Compound; Symmetry; Method; Result; experiment
CeB4 (cerium tetraboride); P4/mbm; MS2; spin magnetic moment μS on the cerium atom 0.61 μB; -
CsCeCdSe3; Cmcm; optB88-vdW; spin magnetic moment μS on the cerium atom 1.00 μB; -
CeS (cerium monosulfide); Fm-3m; RPBE; spin magnetic moment μS on the cerium atom 0.67 μB; ordered moment = 0.57 μB (cubic, for Ce, 4.2 K)
CeIr2; Fd-3m; revTPSS; spin magnetic moment μS on the cerium atom 0.00 μB; -
CeMoO4Cl; Pc; PBE0; "spin magnetic moment μS on the cerium atom 0.95 μB; spin magnetic moment μS on the molybdenum atom 0.00 μB"; -
Ce7Ni3; P63mc; rVV10; spin magnetic moment μS on the cerium atom 0.33 μB; -
CeNi2Al3; P6/mmm; vdW-DF3-opt2; spin magnetic moment μS on the cerium atom 0.00 μB; -
CeB6; Pm-3m; vdW-DF2; spin magnetic moment μS on the cerium atom 0.99 μB; ordered moment = 0.7 μB (CaB6 type, for Ce, 1.3 K)
C15 CePt2; -; rVV10; spin magnetic moment μS on the cerium atom 0.00 μB; -
Ce15B8N25; R-3c; PBE; spin magnetic moment μS on the cerium atom 0.33 μB; -
tetragonal cerium dicarbide; -; HSE06; spin magnetic moment μS on the cerium atom 0.94 μB; ordered moment = 1.74 μB (tetragonal, for Ce, 4.2 K)
CeRu4P12; Im-3; PBE+D3; spin magnetic moment μS on the cerium atom 0.00 μB; -